We ran r2SCAN+rVV10 on a surface Hf atom (bonded to 6 O, and to N of the adsorbate; 1.1 Å below the adsorbate-free surface's top heavy atom; one of 2 alike) beside the adsorbed product of the step Hf(NMe2)3* → Hf(NMe2)2* + NMe2* (earlier: Hf(NMe2)4 dissociates at its bond to NMe2) on clean monoclinic HfO2(-111) slab (areal coverage of 0.76 per square nanometer) (remark: the product may have lower forms) and found that its smallest bonded Hf–O distance is 2.08 Å, its largest bonded Hf–O distance is 2.22 Å and its interatomic distance of the Hf-N bond (substrate to adsorbate) is 2.34 Å.